The initial uptake of HfCl4 after the inhibitor aniline (100 Pa; a full layer wherever it stays) on bare NiSi(010), in the setting Pnma, whose b is the shortest axis versus amorphous SiO2 with 4.1 OH per nm² (precursor supplied at 10 Pa) was studied in transition-state theory on optB88-vdW//r2SCAN+rVV10 (no better than guessing on published processes) (remark: r2SCAN+rVV10 missed its lab check on sticking probabilities; first steps on ideal surfaces, not a film's selectivity; one patch of a glass that a learned potential made; the slab has a lower form; this approach missed its lab check on selectivity; uptake on NiSi(010) is rough), where its lg of the uptake rate on NiSi(010) relative to that on SiO₂, at 150 °C equals -15.4, its lg of the uptake rate on NiSi(010) relative to that on SiO₂, at 250 °C equals -13.4 and its lg of the uptake rate on NiSi(010) relative to that on SiO₂, at 350 °C equals -12.0.